Task: estimate the PBEsol result for tetragonal Ru<sub>4</sub>NaO<sub>8</sub> in I4/m.
Answer: ρ(300 K) for 8 nm × 8 nm wire 103.1 micro-ohm cm

Task: estimate the PBEsol result for trigonal Ta<sub>2</sub>BSe<sub>2</sub> in P-3m1.
Answer: ρ(300 K) for 8 nm × 8 nm wire 50.6 micro-ohm cm

Task: estimate the PBEsol result for tetragonal PtLaGe in I4<sub>1</sub>md.
Answer: ρ(300 K) for 8 nm × 8 nm wire 148.5 micro-ohm cm

Q: What does PBEsol give for tetragonal CuZr<sub>2</sub> in I4/mcm?
A: The ρ(300 K) for 8 nm × 8 nm wire is 90.5 micro-ohm cm.